Simulation summary

As1 La2 Te1 [R-3m, no. 166] by PET-OMat-S (machine-learned potential) (remark: without LO-TO splitting) => highest phonon wavenumber at q = 0 (without LO–TO splitting) 166 1/cm
Al1 As2 B4 P3 [R3m, no. 160], under an applied pressure of 6 GPa by PET-OMAD-S (machine-learned potential) (remark: without LO-TO splitting) => highest phonon wavenumber at q = 0 (without LO–TO splitting) 785 1/cm